DFT results

According to DD-PBE0 on HSE06 geometries, the (Ti_Hf–Sr_Hf) defect complex in monoclinic HfO₂ (charge -1, spin 1/2, about C1 symmetry, nucleus: O with 1 O at 2.12 Å and 3 Hf at 2.13 to 2.20 Å, with the most spin) (remark: this charge is never the stable one) has an isotropic hyperfine parameter a for ¹⁷O of -68.9 MHz, a ¹⁷O anisotropic HFCC A_aniso (A∥ = A_iso + 2A_aniso) of -94.7 MHz, a ¹⁷O NQCC of -8.74 MHz and a Voronoi atomic spin population ρ of 0.582 electrons.
At the r2SCAN on HSE06 geometries level, the (Zn_Al–C_Al) defect complex in corundum (Al₂O₃) (charge +1, spin 1/2, about C1 symmetry, nucleus: O with 3 Al at 1.77 to 1.87 Å, 2.58 Å from the atom with the most spin) (remark: in a test radical the isotropic part was over 25% off the all-electron value) shows an isotropic hyperfine parameter a for ¹⁷O of -13.4 MHz and a ¹⁷O anisotropic HFCC A_aniso (A∥ = A_iso + 2A_aniso) of -9.52 MHz.